Crystal  Symmetry  System  Functional  Remark  Result
H$_2$O$_2$ on a fluorinated rutile TiO$_2$(110) slab with 5.2 terminal and 5.2 bridging F per square nanometre  -  associative (non-dissociative) adsorption at 0.87 nm⁻²  ωB97M-V//r2SCAN+rVV10  not checked against measurements; depends on the slab's thickness; the surface is metastable, as it has a lower form  adsorption energy, defined as E(adsorbate/surface) − E(surface) − E(free adsorbate) -0.34 eV
gas-phase dissociative electron attachment e⁻ + SbH2(OEt) → SbH(OEt)⁻ + H  -  -  B2GP-PLYP-D3(BJ)//ωB97X-D3(BJ)  not checked against measurements  reaction threshold energy from thermochemistry at 0 K 1.48 eV
LaF3(0001)  -  reaction La* + F* + Sn(acac)2(g) → La(acac)* + SnF(acac)(g) at a top La atom (originally bonded to 9 F), 1.33 nm² cell  rev-vdW-DF2//r2SCAN+rVV10  not checked against measurements  energy change on ligand uptake -0.20 eV
ZnO (P63mc) with Ti on 6.25% of the Zn sites (2.6×10²¹ cm⁻³)  -  periodic array of neutral dopants, at the undoped r2SCAN lattice, no spin-orbit coupling  HSE06 on r2SCAN geometries  not checked against measurements  mean energy of the second-lowest majority-spin Ti d level in the conduction band (above the valence band edge) 4.65 eV; bottom of the second-lowest majority-spin Ti d level in the conduction band (above the valence band edge) 4.61 eV; top of the second-lowest majority-spin Ti d level in the conduction band (above the valence band edge) 4.70 eV; filling of the second-lowest majority-spin Ti d level in the conduction band 0.0 %; share on Ti of the second-lowest majority-spin Ti d level in the conduction band 82 %
BN  F-43m  B on N's site, charge -2  r²SCAN  such values missed their lab check  mean initial-state N 1s binding energy shift of 11 atoms at 2.6 Å from the defect centre, relative to the pristine crystal -1.60 eV
HF on an otherwise clean Cu(110) surface  -  associative (non-dissociative) adsorption at 0.93 nm⁻²  vdW-DF2  the same calculation in r2SCAN+rVV10 missed its lab check  adsorption energy, defined as E(adsorbate/surface) − E(surface) − E(free adsorbate) -0.19 eV
amorphous InGaZnO4 (cooled at 270 K/ps)  -  Zn atom (bonded to 4 O; 3.28 Å from the defect) at interstitial H (charge -1; as H on metal; nearest metals Zn at 1.7 Å, In at 1.8 Å, Ga at 2.5 Å, Zn at 3.3 Å and Zn at 3.3 Å)  LAK on r2SCAN geometries  such values missed their lab check; a learned potential made the glass; usually not the lowest form at this charge  ⁶⁷Zn NMR quadrupolar coupling parameter C_Q -15.9 MHz
the reaction SiCH3* → CH3* + Si* on Ni(111)  -  -  optB88-vdW//rev-vdW-DF2  not checked against measurements  reaction energy E$_{rxn}$, non-interacting separate adsorbates 0.67 eV
one Sb atom on a free-standing graphene membrane with a N-substituted one-ring nanopore (6 C atoms missing, 6 rim atoms replaced by N)  -  -  r2SCAN+rVV10  not checked against measurements; the atom falls into the opening, which then holds it; leaving the opening costs more  ΔE‡ for passage through the sheet, relative to the landing site 0.00 eV
a 5-atom W cluster on bare β-Si3N4(0001)  -  lowest form found, unreacted with the surface  PBEsol  the same calculation in r2SCAN+rVV10 missed its lab check; an atom lies within the surface; rests on an intact structure that is metastable against reacting with the surface; the surface is metastable, as it has a lower form; the flat form isn't level  energy to split into supported clusters of 3 and 2 atoms -1.30 eV
bixbyite In$_2$O$_3$  -  nitrogen at the oxygen position complexed with nitrogen at the oxygen position (N$_{\mathrm{O}}$–N$_{\mathrm{O}}$), charge +3, spin 1/2, about C1 symmetry, nucleus: In with 5 O at 2.09 to 2.18 Å, 3.58 Å from the atom with the most spin  DD-PBE0 on HSE06 geometries  -  NQCC of ¹¹⁵In 317 MHz; Voronoi spin population of the atom 0.004 electrons
gas-phase reaction NbH(NMe2)4 → Nb(NMe2)3 + HNMe2  -  -  PBE0-D3(BJ)  not checked against measurements; the saddle lies below the separated products; the products need a change of spin  ΔH^‡(298 K), single step 146.0 kJ/mol; entropy change from reactants to transition state at 298 K and 1 bar, one step -2 J/(mol K)